Compound & Symmetry & Theory & NN Au–Al separation [Å] & NN Al–Si separation [Å] & NN Ba–Si separation [Å] \\
\hline
tetragonal BaAu₄Al₈Si & P4mm & r2SCAN meta-GGA & 2.58 & 2.65 & 3.30 \\